Computed values

| Compound | Symmetry | Case | Functional | Remark | Result |
|---|---|---|---|---|---|
| hexagonal ReB2 | P63/mmc | -1% uniaxial strain along [0001] | PET-OMAD-S (machine-learned potential) | - | ΔE vs. the undeformed cell 2.301 meV/atom; uniaxial tensile stress (negative in compression) -8.400 GPa |
| rhombohedral BaTiO3 | R3m | +1.5% biaxial strain in the (0001) plane | DFT (PBEsol) | - | ΔE vs. the undeformed cell 5.451 meV/atom; ⟨σ∥⟩ (tension positive) 4.557 GPa |
| AlB2-type ZrB2 | P6/mmm | +1.6% uniaxial strain along [11-20] | PET-MAD-S 1.6 (machine-learned potential) | - | ΔE vs. the undeformed cell 3.122 meV/atom; uniaxial tensile stress (negative in compression) 6.052 GPa |
| tetragonal TaNi2 | I4/mmm | uniaxial [110] strain of +2% | EAM (force field) | doubtful: it relaxed to a cell whose proportions differ from the given one's by over 8% | ΔE vs. the undeformed cell 2.508 meV/atom; uniaxial tensile stress (negative in compression) 3.280 GPa |
| orthorhombic ordered Si0.5Ge0.25Sn0.25 | Pmm2 | +2.25% (001) biaxial strain, out-of-plane dimension fixed | PET-OMAD-S (machine-learned potential) | - | ΔE vs. the undeformed cell 10.65 meV/atom; ⟨σ∥⟩ (tension positive) 3.041 GPa |
| wurtzite aluminum nitride | - | +2% (0001) biaxial strain, out-of-plane dimension fixed | MEAM (force field) | - | ΔE vs. the undeformed cell 13.16 meV/atom; ⟨σ∥⟩ (tension positive) 9.546 GPa |
| zinc-blende aluminum phosphide | F-43m | +2.25% shear deformation between [001] and [110] | DFT (PBEsol) | - | ΔE vs. the undeformed cell 1.918 meV/atom; τ 1.333 GPa |
| φ-AgIn2 | I4/mcm | ε_biax = +1% in the (001) plane | AM05 | doubtful | ΔE vs. the undeformed cell 1.610 meV/atom |
| B1 barium selenide | - | +2% (001) biaxial strain, out-of-plane dimension fixed | DFT (PBE) | - | ΔE vs. the undeformed cell 7.966 meV/atom; ⟨σ∥⟩ (tension positive) 1.589 GPa |
| ZB gallium arsenide | - | uniaxial [110] strain of +1.2% | PET-OMat-S (machine-learned potential) | - | ΔE vs. the undeformed cell 1.002 meV/atom; uniaxial tensile stress (negative in compression) 1.134 GPa |
| CaF2-type PtGa2 | - | +2% (110) biaxial strain, out-of-plane dimension fixed | DFT-LDA | doubtful | ΔE vs. the undeformed cell 11.88 meV/atom |
| rock-salt sodium fluoride | - | uniaxial [111] strain of +2% | r²SCAN+D3(BJ) | - | ΔE vs. the undeformed cell 1.027 meV/atom; uniaxial tensile stress (negative in compression) 1.429 GPa |
| hexagonal LaAuGe | P63mc | uniaxial [0001] strain of +0.8% | DFT (r2SCAN) | - | ΔE vs. the undeformed cell 0.393 meV/atom; uniaxial tensile stress (negative in compression) 0.436 GPa |
| rhombohedral AlBP2 | R3m | uniaxial strain ∥ [11-20]: +2%, transverse dimensions constant | PET-OMat-S (machine-learned potential) | - | ΔE vs. the undeformed cell 3.460 meV/atom; uniaxial tensile stress (negative in compression) 3.429 GPa |
| rhombohedral AlBN2 | R3m | ε_biax = +1.5% in the (0001) plane | PET-OMat-S (machine-learned potential) | - | ΔE vs. the undeformed cell 6.287 meV/atom; ⟨σ∥⟩ (tension positive) 8.008 GPa |
| antifluorite beryllium carbide | - | uniaxial [111] strain of +1.6% | rSCAN | - | ΔE vs. the undeformed cell 2.403 meV/atom; uniaxial tensile stress (negative in compression) 7.087 GPa |
| B2AsSb | P-4m2 | +1.2% biaxial strain in the (001) plane | PET-MAD-S 1.6 (machine-learned potential) | - | ΔE vs. the undeformed cell 3.319 meV/atom; ⟨σ∥⟩ (tension positive) 2.751 GPa |
| NaNCO | R3m | +2.4% biaxial strain in the (0001) plane | DFT-LDA | - | ΔE vs. the undeformed cell 2.102 meV/atom; ⟨σ∥⟩ (tension positive) 1.052 GPa |
| alpha-quartz silica | - | ε_biax = -0.5% in the (0001) plane | DFT (PBE) | - | ΔE vs. the undeformed cell 0.217 meV/atom; ⟨σ∥⟩ (tension positive) -0.397 GPa |
| orthorhombic GaAlPSb | Pmm2 | uniaxial strain ∥ [010]: -3.6%, transverse dimensions constant | PBE+D3(BJ) | - | ΔE vs. the undeformed cell 13.46 meV/atom; uniaxial tensile stress (negative in compression) -5.046 GPa |
| zinc-blende aluminum arsenide | F-43m | uniaxial strain ∥ [001]: +1%, transverse dimensions constant | GFN1-xTB (tight binding) | - | ΔE vs. the undeformed cell 0.573 meV/atom; uniaxial tensile stress (negative in compression) 0.887 GPa |
| trigonal InGaAlP3 | P3m1 | uniaxial strain ∥ [0001]: +2.4%, transverse dimensions constant | PET-OMAD-S+D3(BJ) (machine-learned potential) | - | ΔE vs. the undeformed cell 5.763 meV/atom; uniaxial tensile stress (negative in compression) 3.558 GPa |
| Na3As-type sodium phosphide | - | ε_biax = -1% in the (0001) plane | PBEsol+D3(BJ) | - | ΔE vs. the undeformed cell 1.189 meV/atom; ⟨σ∥⟩ (tension positive) -0.895 GPa |
| NiAs-type SnCu | - | ε_biax = +2.4% in the (0001) plane | SevenNet-l3i5 (machine-learned potential) | - | ΔE vs. the undeformed cell 7.603 meV/atom; ⟨σ∥⟩ (tension positive) 2.584 GPa |